{"formula": "Ge2TeS", "case": "sheet", "xc": "PW91", "ionization potential [eV]": 4.52}
{"formula": "ordered Si₀.₅Ge₀.₂₅Sn₀.₂₅", "sg": "R3m, #160", "case": "(112̄0) slab, 10.2 Å thick hydrogen-passivated film", "xc": "DFT-PBEsol", "ionization potential [eV]": 4.46}
{"formula": "silicon(IV) sulfide", "sg": "P4₂/nmc, #137", "case": "2D sheet, 4 layers thick", "xc": "PBE+D3(BJ)", "ionization potential [eV]": 5.53}
{"formula": "ordered Mg₀.₅Zn₀.₅O", "sg": "R3̄m, #166", "case": "(101̄0) slab, t_film = 5.3 Å", "xc": "HSE06@PBE", "ionization potential [eV]": 6.25}
{"formula": "zinc-blende Si₀.₅Ge₀.₅", "case": "(110) slab, 9.8 Å thick hydrogen-passivated film", "xc": "AM05", "ionization potential [eV]": 4.38}
{"formula": "indium(III) nitride", "case": "(101̄0) slab, t_film = 9.2 Å", "xc": "DFT-PBEsol", "ionization potential [eV]": 5.19}
{"formula": "CdBiO₂Cl", "sg": "P2₁/m, #11", "case": "2D sheet, layer number N = 1", "xc": "DFT (LDA)", "ionization potential [eV]": 7.14}
{"formula": "gray arsenic", "case": "2D sheet, 2 layers thick", "xc": "DFT-HSE06", "ionization potential [eV]": 4.23}
{"formula": "rock-salt magnesium selenide", "case": "(001) slab, t_film = 16.3 Å", "xc": "revPBE", "ionization potential [eV]": 5.24}
{"formula": "ordered ZnS₀.₈Te₀.₂", "sg": "I4̄m2, #119", "case": "(100) slab, t_film = 7.8 Å", "xc": "DFT-PBEsol", "ionization potential [eV]": 5.04}
{"formula": "ilmenite-type zinc tin trioxide", "case": "(0001) slab, t_film = 9.5 Å", "xc": "DFT-PBE", "ionization potential [eV]": 6.88}
{"formula": "polar orthorhombic zirconium oxide", "case": "(100) slab, t_film = 10.6 Å", "xc": "DFT-PBE", "ionization potential [eV]": 7.08}